Simulation summary

Within r²SCAN+rVV10, the band of the O-H stretch of weakly hydrogen-bonded OH bonded to Si (one mode per cell) at the reacting site before the step Y-O-H* + HfCl4 → Y-O-HfCl3* + HCl (earlier: YCp3 binds at O-H and loses Cp as CpH, then H2O replaces the grafted group's Cp with OH, releasing CpH (twice)) on α-cristobalite SiO2(101) with 4.9 single silanols per nm² (1.6 nm² cell) (remark: one OH had gained or lost an atom beforehand, which the equation doesn't show) is found to have a mean internuclear distance r of the bonds taking part in the stretch of 0.969 Å and a length of the H···O hydrogen bond of 2.28 Å.

The band of the symmetric C-H stretch of CH3 bonded to Al (2 modes per cell) at the reacting site before the step O-H* + O-AlMe2* → (O)2AlMe* + CH4 (earlier: AlMe3 monomer binds at O-H and loses Me as CH4) on a-InGaZnO4 surface at a coverage of 6.9 OH/nm² (slab model with a cell area of 1.2 nm²) was studied in GGA-PBEsol (remark: one small patch, and a learned potential made the glass), where its mean internuclear distance r of the bonds taking part in the stretch equals 1.107 Å.

Within GGA-PBEsol, the band of the antisymmetric C-H stretch of CH2 bonded to C and Si (one mode per cell) at the reacting site after the step N-H* + Si(nPr)(OMe)3 → N-Si(nPr)(OMe)2* + MeOH on β-Si3N4(0001) (NH2: 6.0 nm⁻², NH: 6.0 nm⁻²) (slab model with a cell area of 1.5 nm²) (remark: the product may have lower forms) is found to have a mean internuclear distance r of the bonds taking part in the stretch of 1.109 Å.

Within rev-vdW-DF2, the band of the antisymmetric Mo-O stretch of O bonded to Mo and Ru (one mode per cell) at the reacting site before the step MoO2Cl* → MoO2* + Cl* (earlier: MoO2Cl2 dissociates at its bond to Cl) on bare Ru(0001) surface (slab model with a cell area of 1.0 nm²) is found to have a mean internuclear distance r of the bonds taking part in the stretch of 1.789 Å.

Within rev-vdW-DF2, the band of the antisymmetric C-H stretch of CH2 bonded to two C (one mode per cell) at the reacting site after the step O-H* + Ru(EtCp)(dmpd) → O-Ru(EtCp)* + Hdmpd (dmpd = 2,4-dimethylpentadienyl) on hydroxylated monoclinic HfO2(-111), with 2.3 terminal OH and 2.3 bridging OH per nm² (1.3 nm² cell) (remark: the product may have lower forms) is found to have a mean internuclear distance r of the bonds taking part in the stretch of 1.105 Å.

The band of the antisymmetric C-H stretch of CH3 bonded to Ge (2 modes per cell) at the reacting site before the step CH3* + H* → CH4(g) (at two bonded surface atoms (Ge-CH3 and Ge-H)) on Si(110) surface with all other sites capped by H (slab model with a cell area of 1.3 nm²) was studied in GGA-PBEsol, where its mean internuclear distance r of the bonds taking part in the stretch equals 1.100 Å.